Crystal  System  Method  Remark  Result
amorphous In-Ga-Zn oxide (In:Ga:Zn = 4:2:3)  In atom (bonded to 6 O; 3.71 Å from the defect) at an O vacancy holding one H (charge -1; as H on metal; the missing O was bonded to 3 In and 1 Zn; nearest metals In at 1.9 Å, In at 2.2 Å, In at 2.2 Å, In at 2.4 Å and Zn at 2.9 Å)  r2SCAN meta-GGA  such values missed their lab check, which had only other elements; a learned potential made the glass; it may ionize in a larger cell; metals trap two of the electrons, and in HSE06 such forms are almost never as stable as charge +1  indium-115 quadrupolar coupling C_Q 63 MHz; quadrupolar asymmetry parameter ηQ 0.47
amorphous In-Ga oxide (In:Ga = 3:1)  In atom (bonded to 6 O; to 7 O without the defect; 3.97 Å from the defect) at interstitial H (charge -1; as H on metal; nearest metals In at 1.8 Å, In at 2.1 Å, In at 3.1 Å, In at 3.5 Å and In at 3.7 Å)  LAK on r2SCAN geometries  such values missed their lab check, which had only other elements; a learned potential made the glass; usually not the lowest form at this charge  indium-115 quadrupolar coupling C_Q -96 MHz